{"formula": "Si2N2O", "sg": "Cmc21", "case": "N on O's site, charge 0, spin 1/2, about Cs symmetry, nucleus: Si with 1 O at 1.62 Å and 3 N at 1.72 Å, 4.17 Å from the atom with the most spin, mean of 2 alike", "xc": "DD-PBE0 on HSE06 geometries", "remark": "the isotropic part lacks core polarization", "²⁹Si isotropic hyperfine coupling constant [MHz]": -4.29, "axial spin-dipolar term b of the ²⁹Si A-tensor (A∥ = a_iso + 2b) [MHz]": -0.62}
{"formula": "Sb_Ru in Ru(0001) (site depth 2.1 Å)", "xc": "BEEF-vdW on rescaled rev-vdW-DF2 geometries", "remark": "the same calculation in rev-vdW-DF2 missed its lab check on pure metals", "substitution energy of Sb for Ru (Sb referenced to gas-phase SbH3 minus 3/2 H2, Ru to solid Ru) [eV]": -0.57, "segregation energy E_seg with respect to the same type of site at a depth of 4.2 Å (negative if this site is favoured) [eV]": -0.06}
{"formula": "gas-phase dissociative electron attachment e⁻ + SeHMe → SeMe + H⁻", "xc": "CCSD(T)//ωB97X-D3(BJ)", "remark": "not checked against measurements", "0 K thermochemical threshold energy [eV]": 2.46}
{"formula": "BaF2(111) slab", "case": "reaction Ba* + F* + Al(CH3)3(g) → Ba(CH3)* + AlF(CH3)2(g) at a top Ba atom (originally bonded to 7 F), 1.48 nm² cell", "xc": "RPBE//r2SCAN+rVV10", "remark": "not checked against measurements", "reaction energy of the ligand's uptake [eV]": 1.15}
{"formula": "polar orthorhombic (Pca21) ZrO2 with Y on 6.25% of the cation sites and compensating vacancies on 1.56% of the O sites, with the dopants filling adjacent cation planes in turn, normal to the polar phase's b axis", "case": "stress-free, Zr30Y2O63 cell, uniform polarization reversal with oxygen crossing the cation planes, through Pbcm", "xc": "r²SCAN", "remark": "the same calculation in r2SCAN+rVV10 missed its lab check; real films switch at far lower fields", "intrinsic coercive field from the maximum slope of the switching path, forward [MV/cm]": 15.3, "E_c,int from the path's maximum slope, backward direction [MV/cm]": 15.8}
{"formula": "a-InGaZnO (In:Ga:Zn = 2:1:1) with one O atom replaced by N", "case": "at an O site originally bonded to Zn at 1.91 Å, Zn at 1.95 Å, In at 2.18 Å, In at 2.28 Å", "xc": "DD-PBE0", "remark": "a learned potential made the glass; not checked against measurements, and a related check on crystals missed; one site in one model", "(+/−) charge transition level below the CBM [eV]": 1.20, "(+/−) charge transition level above the VBM [eV]": 2.11}
{"formula": "MeNH2 adsorbed on bare Ir(111)", "case": "coverage 0.98 per nm², intact", "xc": "r2SCAN+rVV10", "Bader charge on the adsorbate (net, positive for electron loss) [e]": 0.22, "work function shift upon adsorption [eV]": -1.16}
{"formula": "the 180° domain wall on (010) in polar orthorhombic (Pca21) ZrO2", "case": "with the tetragonal pattern reversed and the polar layers in register, which is locally Pbca, strained across the polar axis by 0% along a and +3% along b", "xc": "r2SCAN+rVV10", "remark": "not checked against measurements", "theoretical bandgap energy (of a single domain, on the supercell's k-mesh) [eV]": 4.3, "theoretical bandgap energy (with the walls, on the supercell's k-mesh) [eV]": 4.2, "valence band maximum relative to that of a single domain [eV]": -0.01, "E_c − E_c(single domain) [eV]": -0.13}